First-principles data

NaThMg2P2N in P4/nmm was studied in r2SCAN+rVV10, where its volume equals 19.7 Å³/atom.
Within r2SCAN+rVV10, the (20-5) surface of Sc4Zr9S24 in Cm (remark: may be polar) is found to have a surface energy of 0.75 J/m2.
Within DFT-r2SCAN, Rb3Pd9Ge4Si2 in Cm is found to have a net moment of 0.00 μB/atom.
The (011) surface of Cu3PO4 (copper(I) phosphate) in Pmn21 was studied in r2SCAN+U+rVV10, where its surface energy equals 0.83 J/m2.
Within DFT-r2SCAN, Mg2N3P in P42/mnm is found to have a net moment of 0.00 μB/atom.
Within DFT-r2SCAN, C8Zr in P6/mmm is found to have a volume of 9.7 Å³/atom.
LiIr2Te4 in R-3m was studied in r2SCAN+rVV10, where its net moment equals 0.00 μB/atom.
C17RbSc22 in P-1 was studied in DFT-r2SCAN, where its energy of formation equals -0.52 eV/atom.
Within the study of doping limits (r2SCAN+rVV10, against HSE06's band edges), Cd4OTe3 in I-42m is found to have a p-type doping limit above the valence-band top of 0.04 eV and a n-type doping limit below the conduction-band bottom of -1.14 eV.
HfWC in P3m1 was studied in DFT-r2SCAN, where its energy of formation equals -0.45 eV/atom.
Li2Se12Ta7 in P-31m was studied in DFT-r2SCAN (remark: the magnetic order is undecided), where its largest atomic moment equals 0.83 μB, its magnetisation equals 0.04 T, its size of the spin polarisation at Fermi level equals 57 % and its lead of parallel spins over the best other order equals 0.0 meV per magnetic atom.
NiO8Tc2 in P213 was studied in r2SCAN+U, where its density equals 3.61 g/cm³ and its energy above competing phases equals 15 meV/atom.